Calculated properties

crystal  space group  system  theory  remark  result
3C-SiC(001)-2×1 with H on all other surface sites  -  reaction SiH3CH3(g) → SiH2CH3* + H* (dissociative adsorption) at the two atoms of one dimer (bare Si and bare Si), surface cell area 1.52 nm²  r2SCAN+rVV10  -  d(Si–Si) at the TS (bond formed) 3.09 Å; R(H-Si) in the transition-state geometry, new bond 1.57 Å; d(Si–H) at the TS (bond cleaved) 1.84 Å; νi(TS), lower bound 264 cm^-1
Al(N(CH₃)₂)(Cp)* decomposition to Al(Cp)* and N(CH₃)₂* on RuAl(110) (Al/Ru-terminated)  -  -  RPBE//rev-vdW-DF2  this method puts whole depositions too far uphill; an adsorbate's ring lies on the surface, and has nearly left its metal  energy of reaction with all species adsorbed separately 0.67 eV
monoclinic HfO₂(001) film with Ti₃AlC(001) top and bottom electrodes  -  C atom (bonded to 6 Ti at 2.02 to 2.15 Å; 3.0 Å from the defect's centre; 2.1 Å into the electrode from the electrode's other outer plane) at interstitial F (4.1 Å into the electrode from the electrode's outer plane) in a stack  LAK ΔSCF on r2SCAN geometries  atoms' shifts narrowly missed their lab check; one small model of the interface; the stack's own moments are left out  ΔBE (C 1s, same atom, with defect minus without) 0.07 eV
MgZn7Se8  F-43m  Be on Zn's site, an ordered alloy, on the 24g site with 4 Se neighbours at a mean 2.46 Å, in the growth that favours it most, with chemical potentials relative to the elements of -0.17 eV for Be and 0 eV for Zn  r2SCAN with HSE06 band edges  not checked against measurements  formation energy at the VBM for charge state +2 0.98 eV; formation energy at the VBM for charge state 0 0.22 eV; formation energy with the Fermi level at midgap 0.22 eV
Al(CH₃)₂F_ads → Al(CH₃)₂_ads + F_ads on aluminum-terminated Ni₂Al₃(10-11)  -  -  r2SCAN+rVV10//rev-vdW-DF2  this method puts whole depositions too far uphill  energy of reaction with all species adsorbed separately 0.04 eV
HfO₂/SiO₂ dielectric stack on the (001) surface of Si₀.₇₅Ge₀.₂₅ constrained in plane to the Si lattice constant  -  O atom (bonded to 1 Si at 1.63 Å and 1 Hf at 1.96 Å with an angle of 128°; 4.2 Å from the defect's centre; 2.0 Å into the amorphous SiO2 from the SiO2/HfO2 interface nearest the channel's upper face) at a Si dangling bond (backed by two Si and one Ge) with added Cl (charge 0; 0.5 Å into the amorphous SiO2 from the Si0.75Ge0.25/SiO2 interface at the channel's upper face) in a stack  PBEsol ΔSCF on HSE06 geometries  atoms' shifts narrowly missed their lab check; one small model of the interface; the alloy is an ordered stand-in; a final state kept from drawing electrons into an empty level  O 1s BE shift vs. the mean BE inside defect-free a-SiO₂ on the channel's top surface -0.74 eV; ground-state part of the O 1s core-level binding-energy shift vs. the average line in defect-free a-SiO₂ on the channel's upper face -0.18 eV; final-state (core-hole screening) term of the O 1s binding-energy shift relative to the average line in the amorphous SiO₂ on the channel's top face without the defect -0.56 eV
amorphous gallium zinc oxide with an atomic Ga:Zn ratio of 1:5  -  O atom (bonded to 4 Zn; 2.49 Å from the defect) at an O vacancy holding one H (charge +1; as H on metal; the missing O was bonded to 1 Ga and 2 Zn; nearest metals Zn at 1.7 Å, Zn at 1.8 Å, Ga at 2.9 Å, Zn at 3.0 Å and Zn at 3.5 Å)  DFT-r2SCAN  not checked against measurements; a learned potential made the glass; without the cell's charged background, about 0.2 eV higher per unit of positive charge; with the core hole its sign may differ  ΔEB(O 1s, initial state) with respect to the pristine-film O average -0.30 eV; O 1s binding energy shift in the initial-state approximation, relative to the same atom without the defect 0.16 eV
CHCCH adsorbed on the Hf/N-terminated HfN(100) surface  -  -  optB88-vdW//rev-vdW-DF2  the same calculation in rev-vdW-DF2 missed its lab check  formation energy with CH₄(g) and H₂(g) as reference states 3.62 eV
EtOH adsorbed on chlorinated α-Al2O3(0001), with 5.1 terminal Cl and 5.1 bridging OH per nm²  -  coverage 0.73 × 10¹⁴ cm⁻², molecular state  r2SCAN+rVV10  -  substrate deformation energy E_def,sub 0.94 eV; adsorbate distortion energy 0.13 eV; adsorbate-surface interaction energy E_int at the adsorbed geometry -2.20 eV; nonlocal correlation contribution to the adsorption energy (dispersion) -0.32 eV
ordered Hf₀.₅Zr₀.₅O₂  Pc, No. 7  complex of an Y-for-Hf substitution and an Al-for-Hf substitution (YHf–AlHf), polar orthorhombic phase, Hf and Zr in alternate (001) planes, charge -1, spin 1/2, about C1 symmetry, nucleus: Zr with 7 O at 2.02 to 2.33 Å, 2.33 Å from the atom with the most spin  DFT-HSE06  this charge is never the stable one; the isotropic part is numerically unsure by about 3 MHz; the isotropic part lacks core polarization  ⁹¹Zr hyperfine interaction tensor eigenvalue closest to zero 4.79 MHz; intermediate-magnitude principal value of the ⁹¹Zr hyperfine tensor 5.40 MHz; ⁹¹Zr principal hyperfine coupling constant of largest magnitude 5.90 MHz
H-terminated Ge(100)-(2×1) (one H per dimer atom)  -  etch step (*Ge)GeH3 + *Ge-H → *Ge + *Ge + GeH4(g) (GeH4 leaving, with a neighbour's H; once the site has reacted with 2 H2), 1.28 nm² supercell  r2SCAN+rVV10  not checked against measurements; the atom is taken from another neighbour than the equation's  reaction energy (to the separated products, at the best site found) 1.33 eV
hydroxylated (001) face of anatase-phase TiO₂ bearing 4.7 terminal OH groups per square nanometer  -  Ti atom (in C7H11NTi; bonded to N and 5 C, and to 2 O of the surface) of the adsorbed product of the step O-H* + O-Ti(C5H5)(NMe2)2* → (O)2Ti(C5H5)(NMe2)* + HNMe2 (earlier: TiCp(NMe2)3 binds at O-H and loses NMe2 as HNMe2), adsorbate coverage of 0.78 per nm²  r2SCAN ΔSCF on r2SCAN+rVV10 geometries  its lab check passed, but had no case like this; the real surface's full reconstruction is left out; its calibration, in a metal, may not carry over; the product may have lower forms; less sure for a transition metal in a compound  Ti 2p3/2 BE (vs. E_vac of the adsorbate-free surface, one-point calibration to experiment) 461.91 eV
transition state in the aqueous oxidation of the Si-H bond of Si(SiH3)(SnH3)(OH)-H (a cluster model of SiGeSn) by H2O2  -  3 further explicit waters, etchant at 1 mol/L, one-step oxidation; at this point: Si-O forms, H-O forms, Si-H breaks and O-O breaks  ωB97M-V/SMD//B3LYP-D4  -  Wiberg bond index of the Si–H bond to the leaving group 0.72; net atomic charge of the silicon centre from intrinsic atomic orbitals 0.81 e; intrinsic atomic orbital (IAO) charge of the departing hydrogen -0.14 e; WBI(Si–O, forming) 0.43
amorphous In-Ga-Zn oxide (In:Ga:Zn = 3:2:1)  -  In atom (bonded to 5 O; to 6 O without the defect; 2.30 Å from the defect) at interstitial H (charge -1; as a hydroxyl; nearest metals Ga at 2.3 Å, In at 2.3 Å, In at 2.6 Å, In at 2.9 Å and Ga at 2.9 Å)  HSE06 on r2SCAN geometries  such values missed their lab check, which had only other elements; a learned potential made the glass; it may ionize in a larger cell; metals trap two of the electrons, and in HSE06 such forms are almost never as stable as charge +1  ¹¹⁵In nuclear quadrupole coupling constant (C_Q) -223 MHz
AlN(10-10) (clean surface)  -  N atom (in C6H14N; bonded to 2 C, and to Al of the surface) of the adsorbed product of the step SiH3(NiPr2) → SiH3* + NiPr2*, adsorbate coverage of 1.08 per nm²  HSE06 ΔSCF on r2SCAN+rVV10 geometries  not checked against measurements; the product may have lower forms  N 1s core-level shift with respect to gaseous SiH₃(NiPr₂) (its N bound to 2 C and Si) -1.04 eV
Zn2SnO4  P4122  Re on Zn's site, on the 4a site with 6 O neighbours at a mean 2.13 Å  DFT-HSE06  -  closest rhenium–oxygen distance, charge state +4 1.84 Å; Re off-site displacement, q = +4 0.02 Å; closest rhenium–oxygen distance, charge state +3 1.89 Å; Re off-site displacement, q = +3 0.04 Å; closest rhenium–oxygen distance, charge state +2 2.00 Å; Re off-site displacement, q = +2 0.08 Å
clean hexagonal La₂O₃(0001)  -  surface O atom (bonded to 4 La; 1.0 Å below the adsorbate-free surface's top heavy atom) beside reacted acetylacetone (enol) (split into C5H7O2 (on La) and H (on O)), adsorbate coverage of 0.83 per nm²  r2SCAN ΔSCF on r2SCAN+rVV10 geometries  its lab check passed, but had no case like this; the substrate's O line converged slowly; other products may be lower  initial-state O 1s chemical shift referenced to the substrate signal -0.27 eV
gas-phase dissociative electron attachment e⁻ + ZnCl2(NCMe) → ZnCl(NCMe)⁻ (as loosely held pieces) + Cl  -  NCMe: acetonitrile  CCSD(T)//ωB97X-D3(BJ)  not checked against measurements  0 K thermochemical limit for the reaction 2.47 eV
CH₄ on the α-cristobalite SiO₂(101) facet with 4.9 NH₂ moieties per nm²  -  coverage 0.61 × 10¹⁴ cm⁻², molecular state  HSE06-D3//r2SCAN+rVV10  not checked against measurements; the surface is metastable, as it has a lower form  binding energy to the surface (negative if bound) -0.21 eV
amorphous GeS2  -  reaction Ge-S + HBr → Ge-Br + H-S of one molecule with one Ge-S bond, at one 2.21 Å bond picked for a low transition state, with the attacked Ge bonded to 4 S, and the leaving S to 2 Ge at an angle of 99° to the bond, at the transition state  r2SCAN+rVV10  a learned potential made the glass; the attacked bond doesn't fully break  wavenumber of the imaginary mode with the remaining glass immobilised 127 cm^-1; Ge···S separation of the attacked centre and the leaving atom 2.33 Å; interatomic distance from the attacked Ge center to the Br of the reacting molecule 3.05 Å; d(Br_molecule–H_transferred) 2.13 Å; d(S_leaving–H_transferred) 1.41 Å
non-crystalline In–Ga–Zn oxide with [In]:[Ga]:[Zn] = 2:3:1  -  O atom (bonded to 1 In, 2 Ga and 1 Zn at 1.89 to 2.13 Å), defect-free, melt-quenched sample 5  HSE06 on r2SCAN geometries  such values missed their lab check; a learned potential made the glass  ¹⁷O quadrupolar coupling constant C_Q -2.26 MHz
near-interface Ge dangling bond with two Si and one Ge back-bonds at SiO₂ on strain-relaxed Si₀.₂₅Ge₀.₇₅(001)  -  0.9 Å into the Si0.25Ge0.75 from interface 1, total charge 0, reaction: Ge-H + H′2 → Ge-H′ + HH′  r2SCAN+rVV10 + transition-state theory with a kT/h prefactor  one path at one site in one model; the products have a lower arrangement; the same calculation in HSE06 missed its lab check  log10 of the ZPE-corrected reverse rate constant in s⁻¹ at 125 °C -14.3; log10 of the ZPE-corrected reverse rate constant in s⁻¹ at 400 °C -2.9
fluorinated m-ZrO₂(-111), F areal density 18.0 × 10¹⁴ cm⁻²  -  ligand transfer F* + Ga(CH3)3 → CH3* + GaF(CH3)2, which hands CH3 to a top Zr atom (originally bonded to 5 F and 3 O), surface unit cell of 1.33 nm²  RPBE//r2SCAN+rVV10  r2SCAN+rVV10 missed its lab check on barriers; a lower path may exist; a more strongly bound state lies off this path; the starting site has a lower form; the surface is metastable, as it has a lower form  max_(i<j) (Ej − Ei) along the reaction path, including desorption 1.14 eV
O vacancy with added Se near the amorphous SiO₂/amorphous InGaZnO₄ interface  -  z = 1.3 Å into amorphous InGaZnO₄, with z = 0 at interface 1  DFT-HSE06  one site in one model; shallow levels aren't counted; the passivant doesn't stay bonded at the defect; includes a wider rearrangement of the stack; a more oxidized form may be more stable  stable charge state at the VBM of amorphous InGaZnO₄ 6 e; q at EF = E_CBM of amorphous InGaZnO₄ 0.00 e
Si vacancy with added 3 H near the interface of SiO2 on the polar faces of 4H-SiC  -  0.7 Å deep in 4H-SiC, interface 1, Si-face (0001) 4H-SiC/SiO₂  DFT-r2SCAN  one site in one model; this method missed its lab check  equilibrium C-H bond length, charge state 0 1.093 Å; harmonic C-H stretching-mode wavenumber (q = 0) 3062 cm^-1; anharmonic C-H stretch wavenumber, charge state 0 2937 cm^-1; harmonic ω(C-D) at charge state 0 2248 cm^-1; anharmonic ν(C-D), q = 0 2181 cm^-1
baddeleyite-type hafnium oxide  -  complex of a Zr-for-Hf substitution and a Ti-for-Hf substitution (ZrHf–TiHf), charge -1, spin 1/2, about C1 symmetry, nucleus: O with 2 Hf at 2.00 to 2.09 Å and 1 Ti at 2.05 Å, 2.05 Å from the atom with the most spin  PBEsol on HSE06 geometries  -  ¹⁷O isotropic hyperfine coupling constant 5.48 MHz; axial component of the ¹⁷O hyperfine tensor, (A∥ − A_iso)/2 -1.87 MHz; oxygen-17 quadrupole coupling constant (QCC) 0.79 MHz; N↑ − N↓ in the atom's Voronoi cell 0.019 electrons
amorphous gallium zinc oxide with an atomic Ga:Zn ratio of 5:1  -  Ga atom (bonded to 4 O; 3.88 Å from the defect) at an O vacancy (charge +2; the missing O was bonded to 2 Ga and 1 Zn; nearest metals Ga at 2.0 Å, Ga at 2.1 Å, Zn at 2.5 Å, Ga at 3.6 Å and Zn at 3.7 Å)  DFT-r2SCAN  such values missed their lab check; a learned potential made the glass  C_Q(⁷¹Ga) -20.8 MHz; asymmetry parameter of the nuclear quadrupole interaction 0.86
dissociation of adsorbed CH₃CH₂OH into adsorbed CH₂CH₂OH and H on PF₃-precovered Mo(110) (3.6 PF₃ per nm²)  -  1.12 nm² surface supercell  harmonic transition-state theory on optB88-vdW//rev-vdW-DF2  the same calculation in rev-vdW-DF2 missed its lab check on clean surfaces' barriers  log10(kf/s⁻¹) at 200 °C 5.6; log10(kf/s⁻¹) at 300 °C 6.7; log10(kf/s⁻¹) at 400 °C 7.5; log10 of the reverse rate constant in s⁻¹ at 300 °C, per site at unit coverages 2.7
Cu2O  Pn-3m  Cl on O's site next to Zn on Cu's site, in its lowest form at each charge  HSEsol  the supercell may bias an open shell's anisotropy; not checked against measurements  lowest eigenvalue of the elastic dipole tensor in charge state +1, with the Fermi level at the VBM (positive for lattice expansion) 14.0 eV; intermediate principal component of the defect elastic dipole in charge state +1, Fermi energy at the valence-band maximum, positive for a defect that expands the host 14.6 eV; largest elastic dipole eigenvalue at charge +1, Fermi energy at the valence-band maximum (positive if the lattice expands) 17.0 eV
wet-etch reaction in which aqueous F⁻ breaks the Si-Si bond of silicon modeled as a Si(OH)₃-Si(SiH₃)₃ cluster  -  with 3 extra explicit water molecules and 1 M etchant, via an associative route  ωB97M-V/C-PCM//B3LYP-D4  this method missed its lab check; the vibrations don't confirm a saddle  ΔG(TS2, Si–Si cleavage) vs. separated reactants at 25 °C 19.6 kJ mol⁻¹
Si-terminated ZrSi₂(021) with one Si atom in the surface plane replaced by As  -  in the c < a < b setting  rev-vdW-DF2  this method missed its lab check on pure metals  substitutional impurity formation energy (μ_As set by gaseous AsH₃ minus 3/2 H₂, μ_Si by bulk solid Si) -1.94 eV; energy change on moving the impurity to this site from an equivalent site 5.6 Å below the surface -1.18 eV
amorphous In-Ga-Zn oxide (In:Ga:Zn = 2:1:2)  -  In atom (bonded to 6 O; to 5 O without the defect; 3.92 Å from the defect) at an O vacancy (charge 0; the missing O was bonded to 2 In and 1 Zn; nearest metals In at 1.9 Å, Zn at 2.3 Å, Zn at 2.6 Å, In at 2.7 Å and Zn at 3.2 Å)  HSE06 on r2SCAN geometries  such values missed their lab check, which had only other elements; a learned potential made the glass; it may ionize in a larger cell  ¹¹⁵In nuclear quadrupole coupling constant (C_Q) 215 MHz